formula	case	functional	remark	ΔHf [eV per atom]
PdMn3N antiperovskite	spins ferromagnetic	r2SCAN	doubtful: it includes the strain energy of another functional's geometry	-0.50